Task: estimate the transition-state theory on rev-vdW-DF2//r2SCAN+rVV10 result for MoCl5 adsorbed on a full inhibitor layer of acetic acid (bound by AcOH → C2H3O2* + ½ H2; 7.4 per nm²) on clean (110) facet of W (A = 1.48 nm² per cell) (remark: not checked against measurements; each molecule is taken to wait as the bound ion; the adsorbed precursor is ionized, so this holds only at about one per cell; with estimated vibrations).
Answer: activation energy for molecular desorption from the Arrhenius equation at 400 °C 1.31 eV, log10[k_des,mol (s⁻¹)] at 250 °C 4.2, log10[k_des,mol (s⁻¹)] at 400 °C 7.0 and log10[k_des,mol (s⁻¹)] at 550 °C 8.8

Task: estimate the transition-state theory on HSE06-D3(BJ)//r2SCAN+rVV10 result for tetraisopropoxohafnium adsorbed on a full inhibitor layer of bis(dimethylamino)dimethylsilane (bound by SiMe2(NMe2)2 + H* → SiC4H12N* + C2H7N; 2.1 per nm²), less one molecule per cell, on amorphous SiO₂ with 4.1 OH/nm² (A = 1.45 nm² per cell) (remark: not checked against measurements; crowded by its periodic images; one patch of a glass that a learned potential made; the reference layer relaxed to a lower form; the slab has a lower form; with estimated vibrations).
Answer: activation energy for molecular desorption from the Arrhenius equation at 250 °C 1.20 eV, log10[k_des,mol (s⁻¹)] at 150 °C 5.5, log10[k_des,mol (s⁻¹)] at 250 °C 8.3 and log10[k_des,mol (s⁻¹)] at 350 °C 10.1

Q: What does transition-state theory on r2SCAN+rVV10 give for tetraisopropoxohafnium adsorbed on a full inhibitor layer of acetic acid (bound by AcOH + NH2* → C2H3O2* + NH3; 4.3 per nm²), less one molecule per cell, on amorphous Si₃N₄ with 4.3×10¹⁴ cm⁻² NH₂ and 4.3×10¹⁴ cm⁻² NH (A = 1.16 nm² per cell) (remark: not checked against measurements; crowded by its periodic images; one patch of a glass that a learned potential made; the slab has a lower form; with estimated vibrations)?
A: The activation energy for molecular desorption from the Arrhenius equation at 250 °C is 1.37 eV, the base-10 logarithm of the Arrhenius A factor for non-dissociative desorption in s⁻¹ at 250 °C is 23.3, the log10[k_des,mol (s⁻¹)] at 150 °C is 7.0, the log10[k_des,mol (s⁻¹)] at 250 °C is 10.1 and the log10[k_des,mol (s⁻¹)] at 350 °C is 12.2.

Q: What does transition-state theory on rev-vdW-DF2//r2SCAN+rVV10 give for MoCl5 adsorbed on a full inhibitor layer of pivalic acid (bound by tBuCOOH + OH* → C5H9O2* + H2O; 3.6 per nm²), less one molecule per cell, on amorphous Al₂O₃ with 7.2 OH/nm² (A = 1.11 nm² per cell) (remark: not checked against measurements; one patch of a glass that a learned potential made; the slab has a lower form; with estimated vibrations)?
A: The activation energy for molecular desorption from the Arrhenius equation at 400 °C is 0.56 eV, the log10[k_des,mol (s⁻¹)] at 250 °C is 11.1, the log10[k_des,mol (s⁻¹)] at 400 °C is 12.3 and the log10[k_des,mol (s⁻¹)] at 550 °C is 13.1.

Task: estimate the transition-state theory on r2SCAN+rVV10 result for (cyclopentadienyl)tris(dimethylamido)hafnium adsorbed on a full inhibitor layer of butylamine (bound by BuNH2 + OH* → C4H10N* + H2O; 4.2 per nm²) on amorphous HfO2 with 6.7 OH per nm² (1.19 nm² cell) (remark: not checked against measurements; one patch of a glass that a learned potential made; with estimated vibrations).
Answer: activation energy for molecular desorption from the Arrhenius equation at 250 °C 0.73 eV, base-10 logarithm of the Arrhenius A factor for non-dissociative desorption in s⁻¹ at 250 °C 19.1, log10[k_des,mol (s⁻¹)] at 150 °C 10.4 and log10[k_des,mol (s⁻¹)] at 250 °C 12.1